Formula, Case, Functional, Remark, Atoms-in-molecules (AIM) charge on Pt in the ground state [e], q_Bader(Pt) with the core hole (hole charge included) [e]
clean Pt(111), "surface Pt atom (bonded to 9 Pt, and to C of the adsorbate; 0.2 Å above the adsorbate-free surface's top heavy atom) beside the adsorbed product of the step AlMe2(OiPr) → AlMe(OiPr)* + Me*, adsorbed at a surface density of 0.94 × 10¹⁴ per cm²", r2SCAN on r2SCAN+rVV10 geometries, the program warned about the relaxation's electronic state; the product may have lower forms, 0.07, 0.09